Calculated properties

| formula | space group | case | functional | result |
|---|---|---|---|---|
| rhombohedral Au2AgGa | R-3m | - | MACE-MPA-0 (machine-learned potential) | arithmetic mean of the Voigt and Reuss shear moduli 11.47 GPa; VRH-averaged elastic modulus E 32.96 GPa; C11 87.77 GPa; C12 75.66 GPa; C13 89.23 GPa; C33 144.9 GPa |
| tetragonal LaPdZnGa2 | I-4m2 | - | LDA | volume per atom 18.6 Å3/atom |
| cubic ZrNiCuAl | F-43m | under biaxial strain of -0.75% in the (001) plane | EAM (force field) | energy relative to the unstrained structure -0.124 meV atom⁻¹; avg. in-plane stress (+ = tension) 0.191 GPa |
| tetragonal LuPd2Ga2 | I4/mmm | with the lattice vectors of LuPd2Si2 | GGA-PBEsol | DOS near EF (about ±0.2 eV) 0.577 states/eV per atom; orientationally averaged unscreened plasma frequency 5.114 eV; in-plane Drude plasma frequency 4.805 eV; c-axis unscreened plasma energy 5.681 eV; direction-averaged ρλ 11.51 10⁻¹⁶ Ω m²; (ρλ)_ab 11.31 10⁻¹⁶ Ω m² |